## ScTe [No. 194], boron-for-tellurium substitution (BTe) (site 2 of 2), site fraction 1/16
r2SCAN+SOC results
remark: doubtful: it includes the strain energy of another functional's geometry
substitution energy: 2.1 eV